Within ωB97M-V//ωB97X-D3(BJ), gaseous PtCl2(PMe3) (name: dichloro(trimethylphosphine)platinum) is found to have a Pt 5d share of the extra electron's orbital in the relaxed anion of 42 %, a Cl 3p share of the extra electron's orbital in the relaxed anion of 29 %, a Pt 6s share of the extra electron's orbital in the relaxed anion of 12 %, a P 3p share of the extra electron's orbital in the relaxed anion of 8 %, a share of the extra electron's orbital in the relaxed anion that lies outside the free atoms' occupied shells of 5 % and a root-mean-square radius of the extra electron's orbital in the relaxed anion of 2.0 Å.